Computed values

gaseous TMDSO⁺, doublet, cation of: 1,1,3,3-tetramethyldisiloxane
functional: ωB97X-D3(BJ)
least positive Hirshfeld charge on one CH3 group: -0.02 e
most positive Hirshfeld charge on one CH3 group: 0.32 e
least positive Hirshfeld charge on one SiH group: 0.39 e
most positive Hirshfeld charge on one SiH group: 0.55 e
Hirshfeld charge on the O atom: -0.31 e
lowest Hirshfeld spin population on one CH3 group: 0.00

gaseous NHSiMe3⁻, singlet, anion of: trimethylsilylaminyl radical
functional: ωB97X-D3(BJ)
least positive Hirshfeld charge on one CH3 group: -0.22 e
most positive Hirshfeld charge on one CH3 group: -0.20 e
Hirshfeld charge on the Si atom: 0.28 e
Hirshfeld charge on the NH group: -0.63 e

gaseous CH2=CMeCOOMe⁻, doublet, anion of: methyl methacrylate
functional: ωB97X-D3(BJ)
remark: the ion is at best metastable
least positive Hirshfeld charge on one CH3 group: -0.07 e
most positive Hirshfeld charge on one CH3 group: 0.02 e
least positive Hirshfeld charge on one O atom: -0.40 e
most positive Hirshfeld charge on one O atom: -0.18 e
least positive Hirshfeld charge on one C atom that bears no H: -0.17 e
most positive Hirshfeld charge on one C atom that bears no H: 0.07 e

gaseous tBu-dad⁻, doublet, anion of: 1,4-di-tert-butyl-1,4-diazabutadiene
functional: ωB97X-D3(BJ)
least positive Hirshfeld charge on one CH3 group: -0.05 e
most positive Hirshfeld charge on one CH3 group: -0.03 e
Hirshfeld charge on each C atom that bears no H: -0.04 e
Hirshfeld charge on each N atom: -0.30 e
Hirshfeld charge on each CH group: -0.05 e
lowest Hirshfeld spin population on one CH3 group: 0.01

gaseous HMe-amd⁺, doublet, cation of: N,N'-dimethylacetamidine
functional: ωB97X-D3(BJ)
least positive Hirshfeld charge on one CH3 group: 0.20 e
most positive Hirshfeld charge on one CH3 group: 0.26 e
Hirshfeld charge on the N atom that bears no H: -0.04 e
Hirshfeld charge on the C atom that bears no H: 0.18 e
Hirshfeld charge on the NH group: 0.16 e
lowest Hirshfeld spin population on one CH3 group: 0.03

gaseous HtBu-amd, name: N,N'-di-tert-butylacetamidine
functional: ωB97X-D3(BJ)
least positive Hirshfeld charge on one CH3 group: 0.00 e
most positive Hirshfeld charge on one CH3 group: 0.05 e
least positive Hirshfeld charge on one C atom that bears no H: 0.03 e
most positive Hirshfeld charge on one C atom that bears no H: 0.11 e
Hirshfeld charge on the N atom that bears no H: -0.22 e
Hirshfeld charge on the NH group: -0.02 e

gaseous Hdmamp⁺, doublet, cation of: 1-dimethylamino-2-methyl-2-propanol
functional: ωB97X-D3(BJ)
least positive Hirshfeld charge on one CH3 group: 0.06 e
most positive Hirshfeld charge on one CH3 group: 0.27 e
Hirshfeld charge on the N atom: 0.10 e
Hirshfeld charge on the CH2 group: 0.18 e
Hirshfeld charge on the C atom that bears no H: 0.07 e
Hirshfeld charge on the OH group: -0.02 e

gaseous StBu, name: tert-butanethiyl radical
functional: ωB97X-D3(BJ)
least positive Hirshfeld charge on one CH3 group: 0.01 e
most positive Hirshfeld charge on one CH3 group: 0.03 e
Hirshfeld charge on the C atom that bears no H: -0.02 e
Hirshfeld charge on the S atom: -0.04 e
lowest Hirshfeld spin population on one CH3 group: 0.01
highest Hirshfeld spin population on one CH3 group: 0.05

gaseous Hdmamp, name: 1-dimethylamino-2-methyl-2-propanol
functional: ωB97X-D3(BJ)
least positive Hirshfeld charge on one CH3 group: 0.00 e
most positive Hirshfeld charge on one CH3 group: 0.06 e
Hirshfeld charge on the N atom: -0.15 e
Hirshfeld charge on the CH2 group: 0.06 e
Hirshfeld charge on the C atom that bears no H: 0.05 e
Hirshfeld charge on the OH group: -0.11 e